Q: What does DFT-PBEsol give for InNiGe [F-43m] (remark: without LO-TO splitting)?
A: The top zone-centre optical mode is 197 cm-1.

Q: What does DFT-r2SCAN give for Mg substituting for Fe (site 1 of 3) in FeGa [R-3m] (1 in 13)?
A: The substitution energy is 1.6 eV.

Task: estimate the MACE-MPA-0 (machine-learned potential) result for a neutral In vacancy (10-fold site) in Ba3In5 [P63/mmc] (32-atom cell, Ba-rich).
Answer: E_f 0.5 eV

Q: What does DFT-r2SCAN give for SrZrSbAsO8 [Cm] (remark: doubtful)?
A: The hole eff. mass (directional harmonic avg.) is 4.304 m₀.